Computed values

At the HSE06 level, Zn on Si's site next to interstitial H in diamond cubic Si [Fd-3m] (in its lowest form at each charge) (remark: it may have changed its form) shows a transition level above the valence band top at -2% biaxial strain in the (001) plane in the most favourable orientation (0/-1) of 0.217 eV and a transition level above the valence band top at +2% biaxial strain in the (001) plane in the most favourable orientation (0/-1) of 0.164 eV.

At the optB88-vdW on rev-vdW-DF2 geometries level, an ordered monolayer of the thiol C11H25NS (R-SH → RS* + ½ H2, R = 11-aminoundecyl) on bare W(110) (3.54 molecules per nm², 1 per cell) (remark: not checked against measurements; noisy by about 0.05 eV) shows a work function of the uncoated surface of 5.06 eV.

At the binary-encounter-Bethe (BEB) theory on G0W0 levels//ωB97X-D3(BJ) level, gaseous InMe(OAc) (name: (acetato)(methyl)indium) (remark: not checked against measurements) shows an electron energy at the peak of the ionization cross section of 82 eV.

According to r2SCAN, a nickel interstitial in α-quartz GeO2 (remark: a lower state may be missing) has a unpaired electrons (charge +3) of 1, a unpaired electrons (charge +2) of 2, a unpaired electrons (charge +1) of 1, a unpaired electrons (charge 0) of 0.0, a unpaired electrons (charge -1) of 1 and a local moment on the Ni atom (charge +3, in its PAW sphere) of 1.02 μB.